First-principles data

Crystal	Symmetry	Case	Functional	Remark	Result
Zr$_2$MoSi$_6$(001) slab	C222	6.7 Å film	DFT (LDA)	-	D(E) averaged from about 0.2 eV below to about 0.2 eV above E$_F$ 0.635 states/eV per atom
NbW$_2$Mo$_4$(110) slab	Fmmm	3.9 Å film	DFT-HSE06	-	workfunction 4.12 eV
RbGdO2	R-3m	(11-20) surface, 5.3 Å film	DFT-PBEsol	-	electron affinity χ 1.55 eV
Sc8MnFeAl6	I4/mmm	-	DFT-PBEsol	-	V/N 17.8 Å3/atom
Zr$_2$WTi$_2$C$_5$	R3m	Hf$_\text{Zr}$ (site 1 of 2), 1 in 8	DFT-r2SCAN	-	D(E) averaged from about 0.4 eV below to about 0.4 eV above E$_F$ 0.233 states/eV per atom
Mg$_3$HgZn$_2$Te$_6$	P3m1	Mg$_\text{Te}^{0}$ (site 4 of 6), 36-atom cell, from the pure elements	DFT-PBEsol	doubtful	E$_f$ 4.53 eV
La5Ag4Al	P4/mmm	(110) surface, 10.6 Å film	DFT-r2SCAN	-	D(E) averaged from about 0.2 eV below to about 0.2 eV above E$_F$ 0.943 states/eV per atom
Ta$_2$V$_4$FeIr	Pm	-	DFT-r2SCAN	-	bulk elastic modulus 240 GPa
IrPt	P4/nmm	V$_\text{Pt}^{0}$, 32-atom cell	r²SCAN+D3(BJ)-ATM+SOC	-	D(E) averaged from about 0.4 eV below to about 0.4 eV above E$_F$ 1.073 states/eV per atom
RbBaBr$_3$(100) slab	Pmmn	7.3 Å film	DFT (LDA)	doubtful: it includes the strain energy of another functional's geometry	surface formation energy 0.29 J/m2
tetragonal perovskite PbTiO$_3$	-	As$_\text{Ti}$, 1 in 8	DFT-PBEsol	-	net spin magnetisation per cell 1 Bohr magnetons; largest on-site spin moment 0.159 Bohr magnetons
NaMgCuF$_6$(11$\bar{2}$0) slab	P312	5.1 Å film	PBEsol+DMFT	-	largest lasting magnetic moment of any d shell in the paramagnetic regime 1.799 Bohr magnetons; largest unscreened (instantaneous) d-shell local moment 1.845 Bohr magnetons
Ba$_2$ScSnO$_6$	Fm$\bar{3}$m	In$_\text{Sn}$, 1 in 4	DFT-PBEsol	-	D(E) averaged from about 0.4 eV below to about 0.4 eV above E$_F$ 0.740 states/eV per atom
W$_2$Mo$_5$	I4/mmm	-	DFT-PBEsol	without LO-TO splitting	top zone-centre optical mode 263 cm^-1
TiAu$_2$	I4/mmm	Pt$_\text{Ti}$, 1 in 9	DFT-r2SCAN	-	cell parameter a 3.436 Å; cell parameter along the c axis 8.576 Å; average distance from the dopant site to its 10 nearest neighbors 2.859 Å; ΔV$_{atom}$/V$_{atom}$ 0.037 %
Ca$_3$Ag$_2$Zn(101) slab	P4/mmm	3.4 Å film	r²SCAN+SOC	doubtful: it includes the strain energy of another functional's geometry	surface formation energy 0.85 J/m2
In$_4$Au$_3$SnBi	P3m1	Cd$_\text{In}$ (site 2 of 4), 1 in 16	PET-MAD-S 1.6 (machine-learned potential)	-	substitution energy 0.05 eV
NiSeO$_4$	Cmcm	Nb$_\text{Se}$, 1 in 6	PBEsol+DMFT	-	largest lasting magnetic moment of any d shell in the paramagnetic regime 1.855 Bohr magnetons; largest unscreened (instantaneous) d-shell local moment 1.897 Bohr magnetons
Cs$_2$Rb$_2$HgBi$_2$	R$\bar{3}$m	Te$_\text{Bi}$, 1 in 8	DFT-r2SCAN	-	substitution energy -0.68 eV
SrIr4Zn8	C2/m	neutral Ir-on-Zn antisite (next to 4 Ir and 6 Zn), 26-atom cell	DFT-PBEsol	-	D(E) averaged from about 0.4 eV below to about 0.4 eV above E$_F$ 0.481 states/eV per atom
LaCu$_2$Sb$_2$Se$_2$O$_4$	I4/mmm	Li$_\text{Cu}$, 1 in 8	DFT-r2SCAN	-	D(E) averaged from about 0.4 eV below to about 0.4 eV above E$_F$ 0.262 states/eV per atom
LaFe2PN	Cmcm	(100) surface, 5.6 Å film	DFT-r2SCAN	-	D(E) averaged from about 0.2 eV below to about 0.2 eV above E$_F$ 0.877 states/eV per atom
Ba$_2$In(100) slab	Pnma	7.8 Å film	PET-OMat-S (machine-learned potential)	-	surface formation energy 0.35 J/m2
CsYCdBr6	P312	neutral Cs interstitial, 27-atom cell, from the pure elements	DFT-PBEsol	-	E$_f$ -0.90 eV
NbCo$_4$Al	F$\bar{4}$3m	Cd$_\text{Al}$, 1 in 4	DFT-r2SCAN	-	cell parameter a 6.721 Å; average distance from the dopant site to its 16 nearest neighbors 2.841 Å; ΔV$_{atom}$/V$_{atom}$ 1.460 %
LaHfRh$_2$(110) slab	P4/mmm	6.9 Å film	DFT-PBEsol	-	workfunction 3.33 eV
L12 Pt$_3$Pb	-	-	PET-OMat-S (machine-learned potential)	-	polycrystalline longitudinal elastic wave velocity v$_l$ 3.482 km/s; isotropic aggregate V$_S$ 1.467 km/s; Debye temperature (elastic) 190.0 K
LiCuRuBr$_6$	R3	-	HLE16	-	energy at which optical absorption first reaches 10 per micrometre 0.242 eV; optical reflectivity at a wavelength of 589 nm 19.74 %; refractive index at 589 nm 2.498; extinction coefficient at 589 nm 0.462; refractive index at 193 nm 1.630; extinction coefficient at 193 nm 0.072
RhPt$_2$(001) slab	I4$_1$/amd	11.6 Å film	WC	-	D(E) averaged from about 0.2 eV below to about 0.2 eV above E$_F$ 1.969 states/eV per atom
Zr$_2$HfTaC$_2$N$_2$	C2/m	-	DFT-PBEsol	-	D(E) averaged from about 0.4 eV below to about 0.4 eV above E$_F$ 0.288 states/eV per atom
W$_2$Re$_3$S$_6$Se$_4$	Cm	-	r²SCAN+D3(BJ)	-	average bond length from Re to its 6 closest atoms 2.454 Å
RuPdGaAl	Pmmm	V$_\text{Pd}^{0}$, 32-atom cell	DFT-HSE06	-	D(E) averaged from about 0.4 eV below to about 0.4 eV above E$_F$ 0.205 states/eV per atom